r²SCAN predicts that HfTaN2 (space group Pbcm, no. 57) has a mean Hf Bader volume of 11.1 Å³, a mean Ta Bader volume of 12.1 Å³ and a mean N Bader volume of 10.5 Å³.

r²SCAN predicts that Li7VN4 (space group P42/nmc, no. 137) has a mean Li Bader volume of 3.0 Å³, a mean V Bader volume of 8.0 Å³ and a mean N Bader volume of 19.9 Å³.

r²SCAN predicts that Rb5ErMo4O16 (space group P2/c, no. 13) has a mean Rb Bader volume of 25.6 Å³, a mean Er Bader volume of 13.1 Å³, a mean Mo Bader volume of 11.1 Å³ and a mean O Bader volume of 17.9 Å³.

r²SCAN+rVV10 predicts that C8H8N2OS (space group P-1, no. 2) has a mean C Bader volume of 9.1 Å³, a mean H Bader volume of 5.3 Å³, a mean O Bader volume of 13.0 Å³, a mean N Bader volume of 13.6 Å³ and a mean S Bader volume of 31.8 Å³.

r²SCAN predicts that Pd3InO6 (space group Cmmm, no. 65) has a mean Pd Bader volume of 13.5 Å³, a mean In Bader volume of 11.8 Å³ and a mean O Bader volume of 10.6 Å³.

r²SCAN predicts that Ba3Zn2Al4 (space group C2/m, no. 12) has a mean Ba Bader volume of 30.8 Å³, a mean Zn Bader volume of 29.4 Å³ and a mean Al Bader volume of 27.7 Å³.

r²SCAN+rVV10 gives Ba2IrInN (space group P4/mmm, no. 123) a mean Ba Bader volume of 26.9 Å³, a mean Ir Bader volume of 28.6 Å³, a mean In Bader volume of 37.3 Å³ and a mean N Bader volume of 12.9 Å³.

r²SCAN+U predicts that NiRuTeO6 (space group P-31c, no. 163) has a mean Ni Bader volume of 9.4 Å³, a mean Ru Bader volume of 10.5 Å³, a mean Te Bader volume of 9.0 Å³ and a mean O Bader volume of 11.7 Å³.

r²SCAN predicts that Sr2Au3In (space group Fmmm, no. 69) has a mean Sr Bader volume of 19.5 Å³, a mean Au Bader volume of 31.1 Å³ and a mean In Bader volume of 27.3 Å³.

r²SCAN+rVV10 predicts that Ba4Sb2SiSe11 (space group Cmc21, no. 36) has a mean Ba Bader volume of 27.5 Å³, a mean Sb Bader volume of 24.7 Å³, a mean Si Bader volume of 8.0 Å³ and a mean Se Bader volume of 33.0 Å³.

r²SCAN gives Ca2TlN (space group Cmcm, no. 63) a mean Ca Bader volume of 14.6 Å³, a mean Tl Bader volume of 38.7 Å³ and a mean N Bader volume of 20.8 Å³.

r²SCAN+rVV10 gives Sr4GaSb4 (space group P42/nmc, no. 137) a mean Sr Bader volume of 21.4 Å³, a mean Ga Bader volume of 18.5 Å³ and a mean Sb Bader volume of 51.4 Å³.

r²SCAN predicts that BaMg9Zn3 (space group C2/m) has a mean Ba Bader volume of 29.7 Å³, a mean Mg Bader volume of 13.8 Å³ and a mean Zn Bader volume of 43.2 Å³.

r²SCAN gives La2Si2O7 (space group P1, no. 1) a mean La Bader volume of 18.0 Å³, a mean Si Bader volume of 2.9 Å³ and a mean O Bader volume of 15.1 Å³.

r²SCAN gives YPt3Ga3 (space group R-3) a mean Y Bader volume of 14.0 Å³, a mean Pt Bader volume of 22.5 Å³ and a mean Ga Bader volume of 14.0 Å³.

r²SCAN+rVV10 predicts that ZrSeSBr2 (space group P-1, no. 2) has a mean Zr Bader volume of 12.7 Å³, a mean Se Bader volume of 29.8 Å³, a mean S Bader volume of 25.8 Å³ and a mean Br Bader volume of 33.4 Å³.

r²SCAN+rVV10 predicts that C12H12I3N2Sb (space group P-1, no. 2) has a mean N Bader volume of 14.5 Å³, a mean H Bader volume of 6.7 Å³, a mean C Bader volume of 10.5 Å³, a mean Sb Bader volume of 22.0 Å³ and a mean I Bader volume of 50.4 Å³.

r²SCAN predicts that DyCo3Ga2 (space group P6/mmm, no. 191) has a mean Dy Bader volume of 16.0 Å³, a mean Co Bader volume of 14.0 Å³ and a mean Ga Bader volume of 15.1 Å³.

r²SCAN gives TlZnRuF6 (space group Imma, no. 74) a mean Tl Bader volume of 34.4 Å³, a mean Zn Bader volume of 8.4 Å³, a mean Ru Bader volume of 12.4 Å³ and a mean F Bader volume of 14.1 Å³.

r²SCAN predicts that HfB (space group Cmcm) has a mean Hf Bader volume of 13.8 Å³ and a mean B Bader volume of 12.0 Å³.

r²SCAN predicts that CoPd3Ge4 (space group Pm) has a mean Pd Bader volume of 16.9 Å³, a mean Co Bader volume of 12.2 Å³ and a mean Ge Bader volume of 15.0 Å³.

r²SCAN gives LaY3Rh4 (space group R-3m, no. 166) a mean La Bader volume of 20.1 Å³, a mean Y Bader volume of 14.8 Å³ and a mean Rh Bader volume of 25.3 Å³.

r²SCAN+U gives AgCuCd2F8 (space group P-1, no. 2) a mean Ag Bader volume of 14.9 Å³, a mean Cu Bader volume of 10.1 Å³, a mean Cd Bader volume of 13.7 Å³ and a mean F Bader volume of 12.8 Å³.

r²SCAN gives Co2VAl (space group Fm-3m, no. 225) a mean Co Bader volume of 15.8 Å³, a mean V Bader volume of 9.6 Å³ and a mean Al Bader volume of 5.5 Å³.

r²SCAN gives CaNb(PO4)2 (space group C2/m, no. 12) a mean Ca Bader volume of 12.6 Å³, a mean Nb Bader volume of 10.5 Å³, a mean P Bader volume of 2.8 Å³ and a mean O Bader volume of 15.6 Å³.

r²SCAN+rVV10 gives SrEr2Se4 (space group Pnma, no. 62) a mean Sr Bader volume of 19.4 Å³, a mean Er Bader volume of 15.5 Å³ and a mean Se Bader volume of 34.3 Å³.

r²SCAN predicts that V4ZnGeN2 (space group P-6m2, no. 187) has a mean V Bader volume of 9.6 Å³, a mean Zn Bader volume of 17.7 Å³, a mean Ge Bader volume of 18.4 Å³ and a mean N Bader volume of 9.8 Å³.

r²SCAN+U predicts that Ag3UI2Br6 (space group C2/m, no. 12) has a mean Ag Bader volume of 22.6 Å³, a mean U Bader volume of 18.9 Å³, a mean I Bader volume of 44.6 Å³ and a mean Br Bader volume of 36.6 Å³.

r²SCAN predicts that MgAg2Zn3 (space group Fmmm, no. 69) has a mean Mg Bader volume of 6.0 Å³, a mean Ag Bader volume of 20.3 Å³ and a mean Zn Bader volume of 16.5 Å³.

r²SCAN predicts that SrLa2ZrO6 (space group R3, no. 146) has a mean Sr Bader volume of 16.6 Å³, a mean La Bader volume of 19.7 Å³, a mean Zr Bader volume of 10.5 Å³ and a mean O Bader volume of 15.6 Å³.

r²SCAN predicts that AgCrTiS4 (space group P2/m, no. 10) has a mean Ag Bader volume of 18.2 Å³, a mean Cr Bader volume of 9.5 Å³, a mean Ti Bader volume of 8.8 Å³ and a mean S Bader volume of 24.0 Å³.

r²SCAN predicts that YbGa2 (space group P63/mmc, no. 194) has a mean Yb Bader volume of 16.6 Å³ and a mean Ga Bader volume of 21.9 Å³.